First-principles data

| Compound | Case | Functional | Remark | a-axis length [Å] |
|---|---|---|---|---|
| Mg/Hf co-doped zinc-blende AlN (25% Mg and 25% Hf, as fractions of cation sites) | stress-free, one quasi-random Al24Mg12Hf12N48 cell | r2SCAN+rVV10 | not checked against measurements | 4.588 |